the study of a defect (r2SCAN+rVV10, against HSE06's band edges) predicts that an interstitial hydrogen atom (H_i) in AsP (Pnnm, #58) has a defect's formation energy in mid-gap, under the growth that favours it of 1.07 eV.
the study of adsorption in HSE06 (starting from r2SCAN's structures) predicts that the (010) surface of MoAlSi (Fdd2) has an adsorption energy of H by HSE06 of -0.54 eV, an adsorption energy of N by HSE06 of -1.12 eV and an adsorption energy of H less that of N by HSE06 of 0.58 eV.
r2SCAN+rVV10 predicts that Ga4Sb3As (I-42m) has an energy of formation of -0.25 eV per atom.
DFT (r2SCAN) gives sodium phosphide (Na2P) (P-6m2, #187) an energy of formation of -0.43 eV per atom.
DFT (r2SCAN) gives the (010) surface of Lu8Ge3RuO20 (P1) (remark: may be polar) a surface energy of 1.11 J/m².
r2SCAN+rVV10 predicts that intermetallic CsAgZn12Al2 (Amm2, #38) has a shear modulus of 17 GPa and a Young's modulus of 45 GPa.
r2SCAN+rVV10 gives BaCO3·H2O (Ama2) a volume of 12.3 Å³ per atom.
r2SCAN+rVV10 gives tantalum selenide (Ta4Se9) (Amm2, #38) a volume of 24.7 Å³ per atom.
G0W0 from r2SCAN predicts that RbLiO (P4/nmm) has a calculated band gap by G0W0 of 4.14 eV.
DFT (r2SCAN) gives Ca2Cd15Al2Si6O32 (P-1, #2) a calculated band gap of 1.89 eV.
DFT (r2SCAN) gives LiNi8Ga3O16 (C2) (remark: the magnetic order is undecided) a lead of parallel spins over the best other order of 3 meV per magnetic atom.
DFT (r2SCAN) predicts that the (20-23) surface of alpha-MnTe (P63/mmc) has a surface energy of 0.40 J/m².
DFT (r2SCAN) gives intermetallic RhIr2 (Immm, #71) (without spin polarization) a density of 19.24 g/cm³, a cohesive energy of 6.59 eV/atom and a states at Fermi level of 0.917 per eV per atom.
r2SCAN+rVV10 gives intermetallic LiNiCuSn (F-43m, #216) a density of 7.56 g/cm³, an energy above competing phases of 72 meV/atom, a cohesive energy of 3.71 eV/atom and a states at Fermi level of 0.38 per eV per atom.
DFT (r2SCAN) predicts that Fe6SnGe (P-6m2) has a net moment of 1.97 μB per atom.
DFT (r2SCAN) gives intermetallic Zr3Co4Al8 (Fm-3m, #225) a bulk modulus of 144 GPa.